Compound, Space group, Case, Method, Remark, Result, expt.
pyrochlore-type Sc2Si2O7, -, pressurized to 8 GPa, HSE06+BSE, -, binding energy of the lowest direct exciton 0.801 eV; energy of the lowest bright exciton 5.209 eV; refractive index at 589 nm with excitons 2.060, "Sc2Si2O7 (thortveitite, C2/m) at ambient pressure: refractive index 1.793 (single crystal, at 589 nm, middle principal value)"
SrH2Se2, C2/m, -, r²SCAN+D3(BJ), -, highest zone-centre vibration of the computed cell 2410 cm⁻¹, -
ScZrRuRh, F-43m, -, AM05, -, volume 16.5 Å³ per atom, -
LiNaAlGaS4, I-4, -, DFT (r2SCAN), -, formation energy -1.30 eV per atom, -
MgAl2O4 spinel, -, +2.4% uniaxial deformation along [111], DFT (r2SCAN), -, lattice constant a 8.126 Å; density 3.524 g/cm³; mean distance to the nearest neighbour 1.927 Å; shortest distance from Al to its first shell of neighbours 1.915 Å; longest distance from Al to its first shell of neighbours 1.933 Å; mean transverse strain -0.438 %, "unstrained MgAl2O4 (spinel, Fd-3m): a = 8.081 Å (single crystal, 293 K, single-crystal X-ray diffraction), density 3.59 g/cm³ (specific gravity)"
Cu2ZnGeSe4, I-4, -, DFT (LDA), without LO-TO splitting, highest zone-center phonon 256 cm⁻¹, -
Ge2Y2S5, P-3m1, -, revTPSS, doubtful: it includes the strain energy of another functional's geometry, formation energy -1.25 eV per atom, -
FeB-type TiSi, -, ε_biax = -0.8% in the (100) plane, DFT (r2SCAN), -, longest distance from Si to its first shell of neighbours 2.755 Å; strain normal to the (100) plane 0.672 %, -